Simulation summary

When Cs1 Ga1 In1 O4 Rb1 [I-4] (at a pressure of 3 GPa) is calculated with DFT (r2SCAN), the static dielectric constant is 9.8. When FeB [P-6m2] (+1.5% biaxial strain in the (11-20) plane) is calculated with WC, the theoretical band gap is 0.00 eV. Measurements on unstrained FeB (Pnma) find a band gap of 0 eV (a metal, no gap). When Al1 Au1 Ti1 [F-43m] is calculated with PBEsol+SOC, the mean electron effective mass is 0.55 m_e. We ran DFT-PBEsol on Be1 Hg1 Mg2 S3 Te3 Zn2 [P1] and found that its longitudinal speed of sound in a polycrystal is 4.115 km/s, its transverse speed of sound in a polycrystal is 2.090 km/s and its elastic Debye temperature is 240.3 K. When Ge1 Ir3 [I4/mcm] is calculated with DFT-PBEsol, the formation energy is -0.11 eV/atom. We ran hybrid DFT (HSE06) on Ga1 S2 Tl1 [I4/mcm] and found that its density of states within about 0.2 eV of the Fermi level is 0.055 states/eV per atom. We ran DFT-PBEsol on Mg1 O8 P2 Sn1 [C2/m] (-1.5% (100) biaxial strain, out-of-plane dimension fixed) and found that its static dielectric constant is 7.9. We ran DFT (r2SCAN) on LaPdIrGe2 [I-4m2] (on the lattice of LaCoIrGe2) and found that its density of states within about 0.2 eV of the Fermi level is 0.683 states/eV per atom, its Drude plasma energy (mean over directions) is 3.499 eV, its Drude plasma energy (in the basal plane) is 3.338 eV, its Drude plasma energy (along c) is 3.800 eV, its resistivity times mean free path, ρλ (mean over directions) is 15.61 10⁻¹⁶ Ω m² and its resistivity times mean free path, ρλ (in the basal plane) is 14.83 10⁻¹⁶ Ω m². We ran hybrid DFT (HSE06) on Pd2 Ta1 [I4/mmm] and found that its lowest optical phonon at the zone centre (negative if imaginary) is 127.4 cm⁻¹. We ran PET-OMAD-S (machine-learned potential) on As1 C2 Ga1 Ti4 [P-6m2] (remark: without LO-TO splitting) and found that its highest zone-center phonon frequency is 629 cm-1. We ran PBEsol+DMFT on Co1 Pt3 Si8 [Pm-3m] and found that its largest lasting moment of a d shell in the paramagnet is 0.032 μB, its largest instantaneous moment of a d shell is 1.288 μB and its mass enhancement of the quasiparticles is 1.018. We ran HSEsol on Ag3 I5 In2 [C2/m] and found that its theoretical smallest direct gap is 2.556 eV.